- amorphous InGaZnO$_4$ generated with a cooling rate of 3 K/ps, O atom (bonded to 3 In and 1 Zn; 3.32 Å from the defect) at an O vacancy holding one H (charge +1; as H on metal; the missing O was bonded to 2 In and 1 Zn; nearest metals Zn at 2.1 Å, In at 2.1 Å, In at 2.1 Å, Ga at 3.0 Å and Zn at 3.5 Å): HSE06 on r2SCAN geometries (remark: such values missed their lab check; a learned potential made the glass) ¹⁷O quadrupolar coupling constant C_Q -2.75 MHz
- amorphous oxide of In and Ga in the atomic ratio 1:1, O atom (bonded to 1 In and 2 Ga; 3.51 Å from the defect) at an O vacancy (charge 0; the missing O was bonded to 2 In and 1 Ga; nearest metals Ga at 1.7 Å, In at 1.9 Å, In at 2.0 Å, Ga at 3.7 Å and In at 3.7 Å): HSE06 on r2SCAN geometries (remark: such values missed their lab check; a learned potential made the glass; the structure isn't a minimum in HSE06) ¹⁷O quadrupolar coupling constant C_Q 5.55 MHz
- Ge(SiH$_3$)(OH)$_2$-SiH$_3$ + HO$_2$⁻ reaction in aqueous solution (Ge–Si bond oxidation, SiGe cluster model), 6 additional explicit water molecules, 1 M etchant, stepwise oxidation: r2SCAN-D4/SMD//B3LYP-D4 (remark: this method missed its lab check; ωB97M-V's barriers for Ge and SiGe are far above those from measured etch rates) overall free-energy barrier ΔG‡ (25 °C, largest climb from the reactants or any earlier minimum) 15.5 kJ mol⁻¹, log10(k$_{Eyring}$/s⁻¹) per bond at 25 °C with 1 mol/L etchant 10.1
- amorphous In-Ga-Zn oxide (In:Ga:Zn = 2:1:1), O atom (bonded to 3 In and 1 Ga; 2.47 Å from the defect) at interstitial H (charge -1; as a hydroxyl; nearest metals Zn at 2.4 Å, Zn at 2.5 Å, In at 2.6 Å, In at 2.8 Å and In at 3.0 Å): LAK on r2SCAN geometries (remark: such values missed their lab check; a learned potential made the glass; metals trap two of the electrons, and in HSE06 such forms are almost never as stable as charge +1) ¹⁷O quadrupolar coupling constant C_Q 3.06 MHz
- CCCH$_2$CHCCHCH$_2$CH ring adsorbed on Ir(111): optB88-vdW//rev-vdW-DF2 (remark: the same calculation in rev-vdW-DF2 missed its lab check) formation energy relative to CH$_4$(g) and H$_2$(g) 7.36 eV
- one molybdenum atom on free-standing monolayer 1H-MoTe$_2$ with oxygen in place of one tellurium of the upper face: r2SCAN+rVV10 (remark: not checked against measurements) activation energy for penetration of the sheet from its lowest-energy site 3.75 eV
- a-Al$_2$O$_3$ with a surface OH coverage of 7.2 per nm², reaction [CH3O3S]* + MoO2Cl2 → Cl* + [CH3O3S]MoO2Cl at a full inhibitor layer of methanesulfonic acid (bound by MeSO3H + OH* → CH3SO3* + H2O; 3.6 per nm²), less one molecule per cell,, 10 Pa gas pressure, 1.11 nm² cell: transition-state theory on rev-vdW-DF2//r2SCAN+rVV10 (remark: not checked against measurements; one patch of a glass that a learned potential made; the slab has a lower form; with estimated vibrations) common logarithm of the net per-site reaction rate in s⁻¹ at 250 °C, competition from other reactions ignored -6.6, common logarithm of the net per-site reaction rate in s⁻¹ at 400 °C, competition from other reactions ignored -5.3, common logarithm of the net per-site reaction rate in s⁻¹ at 550 °C, competition from other reactions ignored -4.4
- porous organosilicate glass (SiCOH) with two methyl groups to three Si (modelled as Si27C18O45H54), reaction Si-CH3 + HF → Si-F + CH4 of one molecule with one Si-CH3 bond, lowest found in a search over such bonds: PBE0-D3(BJ) on r2SCAN+rVV10 geometries (remark: the same calculation in r2SCAN+rVV10 missed its lab check on reaction energies; the glass is a bond-switching model) energy change on reaction (starting from the free gas and the empty glass, by-product lost to the gas phase, negative if energetically favoured) -1.53 eV
- a free-standing (100) film of 8 cation layers cut from polar orthorhombic (Pca21) HfO2, polar axis c, in-plane lattice relaxed, with areas as cut, bare: one-shot HSE06 on r2SCAN+rVV10 orbitals and geometries (remark: not checked against measurements; the k-mesh can miss a band edge) EA (bulk band edge, mean of both faces) 2.77 eV
- second transition state of water attack on the SiCN model cluster Si(OH)$_3$-NHSi(CH$_3$)$_3$ in aqueous solution (Si–N cleavage pathway), 3 further explicit waters, in pure water, associative path; at this point: Si-N breaks: ωB97M-V/SMD//B3LYP-D4 Si(central)–N(leaving) Wiberg index 0.11, IAO partial charge of the central Si 1.92 e, IAO-derived partial atomic charge on the N being displaced -0.98 e
- β-Si$_3$N$_4$, Fe interstitial, q = +1, S = 3/2, approximately S$_6$ symmetry: HSE06 total iron spin population 2.93 electrons, total nitrogen spin population 0.10 electrons, total silicon spin population -0.03 electrons
- HfO$_2$ in the polar orthorhombic Pca2_1 structure with Ce replacing 6.25% of the cations, the dopants filling adjacent (001) cation planes of the polar phase in turn, zero stress, Hf$_{30}$Ce$_2$O$_{64}$ supercell, lowest-energy unconstrained polarization switching path found for 32 formula units: r2SCAN+rVV10 V/N$_{cation}$ at the transition state 33.40 Å^3, calculated band gap (at the transition state) 2.39 eV